First-principles data

[HSE] CoAl2 (P4/mmm), neutral aluminum interstitial, 24 atoms per supercell: mean density of states in a window of roughly ±0.4 eV centred on EF = 0.337 states/eV per atom
[HSE] Ba7Ca (Fm-3m), lithium substituting for calcium, substitution level 1/4: mean density of states in a window of roughly ±0.4 eV centred on EF = 1.376 states/eV per atom
[r²SCAN] YPTe (P21/m): mean density of states in a window of roughly ±0.4 eV centred on EF = 0.271 states/eV per atom
[r2SCAN+SOC] mitrofanovite Pt3Te4 (R-3m), lutetium substituting for platinum (next to 6 Te), substitution level 1/21: mean density of states in a window of roughly ±0.4 eV centred on EF = 0.366 states/eV per atom